DFT results

LaTi2PdIr in I4mm / PBEsol / formation enthalpy: -0.61 eV per atom
Rb<sub>2</sub>ZnCl<sub>2</sub>Br<sub>2</sub> in I4/mmm, no. 139 / r²SCAN / formation enthalpy: -1.80 eV per atom
ordered Ta<sub>2</sub>Al<sub>0.5</sub>Ga<sub>0.5</sub> in I422, no. 97 / PBEsol / formation enthalpy: -0.21 eV per atom
InB3As2Sb2 in R3m / r²SCAN / formation enthalpy: 0.23 eV per atom
Zn<sub>6</sub>ZrO<sub>8</sub> in Fm-3m, no. 225 / r²SCAN / formation enthalpy: -1.83 eV per atom
Ti4Mn in I4/m / r2SCAN+rVV10 / formation enthalpy: -0.07 eV per atom
CdGaAsS in R3m, no. 160 / r²SCAN / formation enthalpy: -0.63 eV per atom
Zn<sub>3</sub>BN<sub>3</sub> in P4/mmm, no. 123 / AM05 / formation enthalpy: 0.04 eV per atom
LiAgS in F-43m, no. 216 / rSCAN / formation enthalpy: -0.78 eV per atom
BaAgCuZn in R3m / HSE06 (remark: doubtful: it includes the strain energy of another functional's geometry) / formation enthalpy: -0.15 eV per atom
Ca2BiI in R-3m / PET-MAD-S 1.6 (machine-learned potential) / formation enthalpy: -1.41 eV per atom
MgZn<sub>4</sub>S<sub>4</sub>Te in R3m, no. 160 / r²SCAN / formation enthalpy: -0.99 eV per atom